DFT results

Compound	System	Method	Remark	Strongest-binding-site segregation energy, relative to the most stable site in bulk Mo (negative if bound) [eV]
H-doped Σ13 (510)[001] symmetric tilt grain boundary of bcc Mo	1.32 solute atoms/nm²	r²SCAN	this method missed its lab check	-1.00